Simulation summary

crystal & case & method & remark & shortest bond from adsorbate C to surface Nb [Å] & shortest bond from adsorbate C to surface Si [Å] & longest C-C bond length within the adsorbate [Å] \\
\hline
ring-C6 adsorbed on Si-terminated NbSi2(10-12) & ring-C6: a ring of bare carbon atoms & rev-vdW-DF2 & the surface itself rearranges & 2.25 & 1.86 & 1.47 \\